Simulation summary

W(110) with one threefold-site O atom per two top-layer W atoms (2×1 periodicity), N atom (in C6H18HfN3; bonded to 2 C and Hf; one of 2 alike) of the adsorbed product of the step Hf(NMe2)4 → Hf(NMe2)3* + NMe2*, at a coverage of 0.88/nm² by RPBE ΔSCF on r²SCAN+rVV10 geometries (remark: not checked against measurements; the product may have lower forms; the hole is probably overscreened in this small cell) -> N 1s core-level shift relative to N bonded to 2 C and Hf in gas-phase Hf(NMe2)4 (adsorbate-free surface's work function added) 0.03 eV
clean (001)-oriented C54 TiSi2 surface, N atom (bonded to 2 C and Ti, and to Ti of the surface; one of 2 alike) of intact adsorbed Ti(NMe2)4, at a coverage of 0.64/nm² by PBEsol ΔSCF on r²SCAN+rVV10 geometries (remark: not checked against measurements; the thin slab distorts; the surface is metastable, as it has a lower form; partly dissociated, with a bond stretched by over 18%) -> N 1s binding energy shift with respect to N bound to 2 C and one Ti in gas-phase TDMAT (work function of the adsorbate-free surface added) -0.91 eV
(0001) surface of β-Si3N4 with NH2 and NH coverages of 6.0 and 6.0 nm⁻², N atom (in Cl3H3N2W; bonded to 2 H and N; accepting an H bond from N, donating an H bond to Cl) of the adsorbed product of the step N-WCl4* + N2H4 → N-WCl3(NHNH2)* + HCl (earlier: WCl5 binds at N-H and loses Cl as HCl), at a coverage of 0.67/nm² by HSE06 ΔSCF on r²SCAN+rVV10 geometries (remark: not checked against measurements; the product may have lower forms) -> N 1s XPS chemical shift referenced to the N atom bonded to N and 2 H in the free N2H4 molecule -2.66 eV
bare Mo(110), N atom (in C2H6N; bonded to 2 C, and to 2 Mo of the surface; one of 2 alike) of the adsorbed product of the step Ti(NMe2)3* → Ti(NMe2)2* + NMe2* (earlier: Ti(NMe2)4 dissociates at its bond to NMe2), coverage 0.89 per nm² by RPBE ΔSCF on r²SCAN+rVV10 geometries (remark: not checked against measurements; the product may have lower forms) -> N 1s binding energy shift with respect to N bound to 2 C and one Ti in gas-phase TDMAT (work function of the adsorbate-free surface added) 0.16 eV